{"formula": "rhombohedral PbSnRu2O6", "sg": "R3, No. 146", "xc": "OFR2", "density of states N(E) averaged over approximately E_F ± 0.4 eV [states/eV per atom]": 0.537, "DOS spin polarization near E_F [%]": -45.72, "largest local spin magnetic moment μ_spin [μ_B]": 0.772}
{"formula": "trigonal Pd2AuSe3", "sg": "P-3m1, No. 164", "xc": "DFT (PBEsol)", "density of states N(E) averaged over approximately E_F ± 0.4 eV [states/eV per atom]": 0.369}
{"formula": "orthorhombic Ti3MoSi4", "sg": "Pmmm, No. 47", "case": "neutral missing molybdenum atom, cell size N_atoms = 32", "xc": "hybrid DFT (HSE06)", "density of states N(E) averaged over approximately E_F ± 0.4 eV [states/eV per atom]": 0.461}
{"formula": "rhombohedral Ti8Pb3SiN4", "sg": "R-3m, No. 166", "xc": "DFT (PBEsol)", "density of states N(E) averaged over approximately E_F ± 0.4 eV [states/eV per atom]": 0.671, "VRH shear modulus G [GPa]": 62.22, "VRH-averaged elastic modulus E [GPa]": 163.0, "elastic constant C11 [GPa]": 259.8, "elastic constant C12 [GPa]": 99.03, "elastic constant C13 [GPa]": 80.56}
{"formula": "hexagonal Ti2GaN", "sg": "P63/mmc, No. 194", "case": "lead-on-titanium substitution, sublattice concentration 1/16", "xc": "DFT (r2SCAN)", "density of states N(E) averaged over approximately E_F ± 0.4 eV [states/eV per atom]": 0.432}
{"formula": "hexagonal Ti4ZnInN2", "sg": "P-6m2, No. 187", "xc": "hybrid DFT (HSE06)", "density of states N(E) averaged over approximately E_F ± 0.4 eV [states/eV per atom]": 0.330}
{"formula": "cubic MgRuCoGe", "sg": "F-43m, No. 216", "case": "neutral missing magnesium atom, cell size N_atoms = 32", "xc": "r²SCAN+rVV10", "density of states N(E) averaged over approximately E_F ± 0.4 eV [states/eV per atom]": 0.693}
{"formula": "trigonal WMoCrC3", "sg": "P3m1, No. 156", "case": "neutral missing chromium atom, cell size N_atoms = 24", "xc": "DFT (PBEsol)", "remark": "doubtful: the average over energy may be far from the value at the Fermi level itself, and can even change the other way", "density of states N(E) averaged over approximately E_F ± 0.4 eV [states/eV per atom]": 0.371}
{"formula": "MgCu3O4", "sg": "Cmmm", "xc": "DFT (r2SCAN)", "density of states N(E) averaged over approximately E_F ± 0.4 eV [states/eV per atom]": 0.289, "DOS spin polarization near E_F [%]": -38.34, "largest local spin magnetic moment μ_spin [μ_B]": 0.681}
{"formula": "tetragonal Mg2Sc2Au2AgZn", "sg": "P-4m2, No. 115", "case": "neutral zinc on the silver site, cell size N_atoms = 32", "xc": "HISS", "density of states N(E) averaged over approximately E_F ± 0.4 eV [states/eV per atom]": 0.403}
{"formula": "Ti3WMo2B4", "sg": "Amm2", "case": "neutral B vacancy (site 1 of 3), 30-atom cell", "xc": "DFT (PBEsol)", "density of states N(E) averaged over approximately E_F ± 0.4 eV [states/eV per atom]": 0.444}
{"formula": "Sr2Au4GaAl3", "sg": "P-4m2", "case": "neutral Sr vacancy, 30-atom cell", "xc": "rMS-RPBEl", "density of states N(E) averaged over approximately E_F ± 0.4 eV [states/eV per atom]": 0.464}
{"formula": "trigonal MoCrC", "sg": "P3m1, No. 156", "case": "neutral missing chromium atom, cell size N_atoms = 27", "xc": "MGGAC", "density of states N(E) averaged over approximately E_F ± 0.4 eV [states/eV per atom]": 0.650}
{"formula": "hexagonal Sc3Pd2NiSn3", "sg": "P-62m, No. 189", "case": "neutral scandium self-interstitial, cell size N_atoms = 27", "xc": "HISS", "density of states N(E) averaged over approximately E_F ± 0.4 eV [states/eV per atom]": 0.305}
{"formula": "TiTa5Ni2", "sg": "P-4m2", "xc": "HSE12s", "density of states N(E) averaged over approximately E_F ± 0.4 eV [states/eV per atom]": 0.530}
{"formula": "cubic NbO (niobium monoxide)", "sg": "Pm-3m, No. 221", "case": "copper-on-niobium substitution, sublattice concentration 1/12", "xc": "N12", "density of states N(E) averaged over approximately E_F ± 0.4 eV [states/eV per atom]": 0.422}
{"formula": "MgCu6O8", "sg": "Fm-3m", "case": "neutral Mg-on-Cu antisite, 30-atom cell", "xc": "hybrid DFT (HSE06)", "density of states N(E) averaged over approximately E_F ± 0.4 eV [states/eV per atom]": 0.302}
{"formula": "tetragonal NbRu2RhAl2", "sg": "P4mm, No. 99", "case": "gold-on-ruthenium substitution (8-fold site), sublattice concentration 1/8", "xc": "DFT (LDA)", "density of states N(E) averaged over approximately E_F ± 0.4 eV [states/eV per atom]": 0.499}
{"formula": "tetragonal MnFe2Ni2", "sg": "P4/mmm, No. 123", "xc": "hybrid DFT (HSE06)", "density of states N(E) averaged over approximately E_F ± 0.4 eV [states/eV per atom]": 0.385, "DOS spin polarization near E_F [%]": -45.47, "largest local spin magnetic moment μ_spin [μ_B]": 3.928}
{"formula": "T′-lanthanum cuprate", "case": "bromine-on-oxygen substitution (4-fold site), 25% Br doping", "xc": "DFT (r2SCAN)", "density of states N(E) averaged over approximately E_F ± 0.4 eV [states/eV per atom]": 0.003}
{"formula": "rhombohedral PdCu6", "sg": "R-3m, No. 166", "case": "neutral missing palladium atom, cell size N_atoms = 28", "xc": "hybrid DFT (HSE06)", "density of states N(E) averaged over approximately E_F ± 0.4 eV [states/eV per atom]": 0.221}
{"formula": "D03 trimanganese silicide", "expt.": "ordered moment = 1.7 μB (DO3, for Mn, B site, neutron diffraction)", "xc": "r²SCAN+rVV10", "remark": "doubtful: the cell isn't fully relaxed", "density of states N(E) averaged over approximately E_F ± 0.4 eV [states/eV per atom]": 0.514, "DOS spin polarization near E_F [%]": 98.55, "largest local spin magnetic moment μ_spin [μ_B]": 2.967}
{"formula": "SrAu8Ag3", "sg": "Cm", "case": "Li substituting for Ag (next to 4 Ag and 12 Au), 11.1% Li", "xc": "AM05", "density of states N(E) averaged over approximately E_F ± 0.4 eV [states/eV per atom]": 0.246}
{"formula": "ScPt7", "sg": "Fm-3m", "case": "Au substituting for Pt (next to 10 Pt and 2 Sc), 1 in 28", "xc": "DFT (r2SCAN)", "density of states N(E) averaged over approximately E_F ± 0.4 eV [states/eV per atom]": 0.883}
{"formula": "beta-MoGe2", "sg": "I4/mmm", "xc": "OFR2", "density of states N(E) averaged over approximately E_F ± 0.4 eV [states/eV per atom]": 0.240}
{"formula": "MgAg2TeSe4", "sg": "Imma", "xc": "hybrid DFT (HSE06)", "density of states N(E) averaged over approximately E_F ± 0.4 eV [states/eV per atom]": 0.159}
{"formula": "trigonal PdPtGe", "sg": "P31m, No. 157", "case": "aluminum-on-germanium substitution (next to 6 Pd and 3 Pt), sublattice concentration 1/9", "xc": "DFT (PBEsol)", "density of states N(E) averaged over approximately E_F ± 0.4 eV [states/eV per atom]": 0.266}
{"formula": "Ta3Nb5N12", "sg": "Pm", "xc": "r²SCAN+SOC", "remark": "doubtful: the cells may differ in a second way, such as a distortion that only some of them made, so their differences needn't come from the stated change", "density of states N(E) averaged over approximately E_F ± 0.4 eV [states/eV per atom]": 0.218}
{"formula": "SrIrSi", "sg": "P4/nmm", "xc": "hybrid DFT (HSE06)", "density of states N(E) averaged over approximately E_F ± 0.4 eV [states/eV per atom]": 0.407}
{"formula": "hexagonal Sr2NiCuAs2", "sg": "P-6m2, No. 187", "xc": "HISS", "remark": "doubtful", "density of states N(E) averaged over approximately E_F ± 0.4 eV [states/eV per atom]": 0.201}
{"formula": "tetragonal Ta2Co", "sg": "I4/mcm, No. 140", "case": "lead-on-cobalt substitution, sublattice concentration 1/8", "xc": "HISS", "density of states N(E) averaged over approximately E_F ± 0.4 eV [states/eV per atom]": 0.486}
{"formula": "α-TiAu", "case": "zinc-on-gold substitution, sublattice concentration 1/16", "xc": "DFT (PBEsol)", "density of states N(E) averaged over approximately E_F ± 0.4 eV [states/eV per atom]": 0.587}